{"compound": "CoLaZn", "space_group": "P-62m, No. 189", "system": "(10-10) facet, 18.2-Å-thick slab", "method": "HSE06", "remark": "doubtful: it includes the strain energy of another functional's geometry", "surface energy σ [J m⁻²]": 1.0}
{"compound": "CsNaCd2Sb2", "space_group": "P-3m1", "system": "(11-20) surface, 7.3 Å film", "method": "PBEsol", "surface energy σ [J m⁻²]": 0.4}